Simulation summary

According to DD-PBE0, C3H7PO2 (P-1) has a calculated direct band gap of 7.703 eV.